Computed values

monoclinic Y₆Te₂Se (C2/m); r2SCAN+rVV10; interband ε2 (0.5 eV) 43; interband ε2 (0.75 eV) 37; interband ε2 (1 eV) 23; interband ε2 (1.25 eV) 19; interband ε2 (1.5 eV) 17; interband ε2 (2 eV) 14
monoclinic Au₂F₅ (C2/c); r²SCAN; volume 15.7 Å³/atom
double perovskite OsLa₂LiO₆; r²SCAN; electrons per atom (filled shells, O 2p) 4.8; band centre from the valence band top (filled shells, O 2p) -3.49 eV
tetragonal AuCu₉Pd₂ (P4/mmm); r²SCAN; plasma frequency 6.55 eV; rms Fermi velocity 8.39 ×10⁵ m/s; resistivity times mean free path 10.4 ×10⁻¹⁶ Ω m²; lowest plasma frequency 6.52 eV; highest plasma frequency 6.56 eV; resistivity times mean free path along best axis 10.3 ×10⁻¹⁶ Ω m²
orthorhombic CuCa₂F₆ (Cmce); r²SCAN; gap slope with pressure -2.1 meV/GPa; computed gap slope with log volume 0.18 eV; computed least direct gap slope with log volume 0.13 eV; log moment slope with log volume 0.05; hydrostatic bulk modulus 85.5 GPa
tetragonal ZnAg₇Ca₂ (P4̄m2); r²SCAN; states at the Fermi level per eV per atom of its element (Ca 3d) 0.47; states at the Fermi level per eV per atom of its element (Ag 4d) 0.039; states at the Fermi level per eV per atom of its element (Zn 3d) 0.006
cubic GaNiCoTa (F4̄3m); r2SCAN with spin–orbit coupling; magnetic anisotropy constant 0.71 MJ/m³; magnetic anisotropy energy 0.23 meV per magnetic atom
rhombohedral NH₄Zr₂P₃O₁₂ (R3c); r2SCAN with spin–orbit coupling; valence spin splitting 0.00 meV; conduction spin splitting 0.00 meV
Rb2KNpF8 (I-4m2); r²SCAN; electron density of states mass 21 m_e; effective density of conduction states at 300 K 2.4e+21 per cm³; distance to the next conduction band of its spin 0.34 eV; distance to the conduction bottom of the other spin 1.31 eV; hole density of states mass 32 m_e; effective density of valence states at 300 K 4.5e+21 per cm³
cubic Co₈Y₃ (Im3̄m); r²SCAN; states at the Fermi level 0.51 per eV per atom
triclinic C₂₈H₁₈N₄O₂ (P1̄); HSE; computed least direct gap 2.09 eV; computed band gap with spin-orbit coupling 1.97 eV
monoclinic PdBa₂Sb₂ (C2/m); r2SCAN+rVV10; shear modulus 21.3 GPa; Young's modulus 54.9 GPa; Poisson ratio 0.29; density 6.20 g/cm³; hydrostatic bulk modulus 43.3 GPa; universal anisotropy index 0.23
FeGeOSe (Pca21); r2SCAN+rVV10; hole mass (along a) 0.54 m_e; hole mass (along c) 1.3 m_e
monoclinic Au₂RhSr₈ (C2/m); r²SCAN; elastic constant (C11) 39.2 GPa; elastic constant (C12) 16.9 GPa; elastic constant (C13) 15.5 GPa; elastic constant (C22) 34.1 GPa; elastic constant (C23) 15.8 GPa; elastic constant (C33) 33.4 GPa
ulexite (NaCaB₅O₆(OH)₆·5H₂O); r2SCAN+rVV10; elastic constant (C45) 4.2 GPa; elastic constant (C46) 1.7 GPa; elastic constant (C56) -0.4 GPa
monoclinic Rb₂Nd(NO₃)₅·4H₂O (Cc); HSE (remark: 4f levels left out); computed least direct gap 5.65 eV
orthorhombic GaZn₅Mn₂ (Pbam); r²SCAN; elastic constant (C44) 74.6 GPa; elastic constant (C55) 55.5 GPa; elastic constant (C66) 52.9 GPa
orthorhombic Ni₅Sc₆Ge (Cmmm); r²SCAN; field gradient Vzz (Ge) -1.01 ×10²¹ V/m²; field gradient's asymmetry (Ge) 0.52; quadrupole coupling size (Ge) 4.77 MHz; highest NQR line (Ge) 0.777 MHz
trigonal K₂CsAt₃ (P3̄m1); r2SCAN with spin–orbit coupling; valence spin splitting 0.00 meV; valence spin splitting coefficient α 0.00 eV Å; conduction spin splitting 0.00 meV; conduction spin splitting coefficient α 0.00 eV Å
orthorhombic PtY₄Te₃ (Cmmm); r2SCAN+rVV10; interband ε2 (3 eV) 8.3; interband ε2 (5 eV) 11
triclinic Mn₃Fe₂WP₆O₂₄ (P1); r2SCAN+U; effective density of valence states at 300 K 3.8e+20 per cm³; distance to the next valence band of its spin 0.05 eV; distance to the valence top of the other spin 1.15 eV
orthorhombic Al₅Sb₃Te₃ (Pmm2); r2SCAN+rVV10; hole mass (along a) 0.30 m_e; hole mass (along c) 1.8 m_e
orthorhombic MnNbB₃ (Cmcm); r²SCAN; log moment slope with log volume 1.74; hydrostatic bulk modulus 258 GPa
cubic ZnAuCuMn (F4̄3m); r²SCAN; plasma frequency 7.53 eV; rms Fermi velocity 9.43 ×10⁵ m/s; resistivity times mean free path 8.99 ×10⁻¹⁶ Ω m²; spin polarisation of current 46 %